Simulation summary

amorphous SiO2 with 4.1 OH per nm², band of the antisymmetric deformation of CH3 bonded to Si (4 modes per cell) at the reacting site after the step O-H* + SiMe3(OEt) → O-SiMe2(OEt)* + CH4, 1.5 nm² cell / rev-vdW-DF2 (remark: not checked against measurements; one small patch, and a learned potential made the glass; the product may have lower forms) / IR intensity per cell from the dynamic dipole normal to the surface 5.9 km/mol
Cl-covered Si(001)-2×1, band of the symmetric Si-Cl stretch of Cl bonded to Si (mixed with the Ge-Si stretch of Si bonded to three Cl and Ge; one mode per cell) at the reacting site after the step SiCl2(g) + Cl* → SiCl3* (at a surface Ge atom next to Si), 2.4 nm² cell / PBEsol (remark: not checked against measurements; the product may have lower forms) / IR intensity per cell from the dynamic dipole normal to the surface 18 km/mol